F in an interstitial site of the (114) symmetric tilt grain boundary about [1-10] in C11b WSi2, one segregated atom for every 0.82 nm² of boundary
functional: RPBE
remark: not checked against measurements
segregation energy at the most stable site, relative to an interstitial site in bulk WSi2 (negative = favourable): -3.26 eV